Computed values

Compound	Space group	System	Theory	Remark	V/N [Å3/atom]
AgAuSr<sub>2</sub>	#123	-	HISS	-	30.1
ilmenite-type zinc metatitanate	-	under uniaxial strain of +1.5% in the [0001] direction	r²SCAN	-	10.4
ZrScSiGeAs<sub>2</sub>	#25	-	GGA-PBEsol	-	18.1
ordered Si<sub>0.5</sub>Ge<sub>0.5</sub>	#164	-	Tersoff (force field)	-	21.3
IrMgNaH<sub>6</sub>	#216	-	MACE-MPA-0 (machine-learned potential)	-	9.0
Sr2CrNbO6	C2/m	+1% uniaxial strain along [010]	GGA-PBEsol	not the ground state	12.1
CdPbSe<sub>2</sub>	#26	-	PET-OMat-S (machine-learned potential)	-	34.2
SnCoMg<sub>2</sub>	#194	-	SevenNet-0 (machine-learned potential)	-	18.2